We ran PET-OMAD-S+D3(BJ) (machine-learned potential) on Ag2 Cl6 Sn1 (space group R3̄, no. 148) ((0001) biaxial strain, ε = -2%) and found that its average volume per atom is 22.0 Å^3/atom. We ran HSE on Ba2 Bi1 Li2 Sb1 (space group Imma, no. 74) and found that its average volume per atom is 31.7 Å^3/atom. We ran r²SCAN on ScRhSnAl4 (space group P4/mmm) and found that its average volume per atom is 17.8 Å^3/atom. When Hg3 S2 Se1 (space group P6₃mc, no. 186) is calculated with MS0, the average volume per atom is 27.1 Å^3/atom.